Computed values

MACE-MPA-0 (machine-learned potential) gives the (100) surface of CeNi₂Ge₂ in I4/mmm, no. 139 (8.2 Å thick film) a surface formation energy of 1.25 J/m2.
DFT (LDA) predicts that a neutral zinc vacancy defect (site 5 of 6) in Zn₃S₂Se in Cm, no. 8 (36-atom simulation cell) (remark: doubtful: the moment doesn't fit the electron count, so bands are partly filled on this k-mesh) has a total magnetization of the cell of 0.685 μB and a maximum site-projected spin moment of 0.103 μB.
SCAN predicts that TiNiSi₂ in P4/mmm, no. 123 has a DOS within ~0.4 eV of E_F of 0.460 states/eV per atom.
DFT (r2SCAN) predicts that InS in I4/mcm, no. 140 has a formation energy from the elements of -0.59 eV atom⁻¹. In experiments on InS (Pnnm), the formation enthalpy is -138.1 kJ/mol (298.15 K).
PBE0@PBE gives a 2D slab of ordered Mo₀.₇₅W₀.₂₅STe (remark: doubtful) an electron affinity χ of 4.17 eV.
HSEsol gives Sn₃PtS₈ in P1̄, no. 2 a computed largest energy gap near the Fermi level of 1.620 eV and a computed highest occupied to lowest unoccupied eigenvalue gap of 1.620 eV.
DFT-PBE predicts that a neutral germanium vacancy defect (site 4 of 4) in Ge₄SnC₃ in P3m1, no. 156 (32-atom simulation cell) has an average outward displacement of the defect's nearest neighbors of 0.359 Å and a largest host-atom relaxation distance of 0.495 Å.
PET-OMat-S (machine-learned potential) gives SnPb₂CdZnSe₅ in Cm, no. 8 a V/N of 27.0 A^3/atom.